{"compound": "diamond cubic silicon", "space_group": "Fd-3m", "system": "technetium in an interstitial position, charge 0, spin 1/2, about D2d symmetry, nucleus: Si with 4 Si at 2.33 to 2.36 Å, 4.78 Å from the atom with the most spin, mean of 4 alike", "method": "PBEsol on HSE06 geometries", "remark": "not a gapped ground state in this method; sensitive to the k-mesh", "Voronoi spin population of the atom [electrons]": 0.008}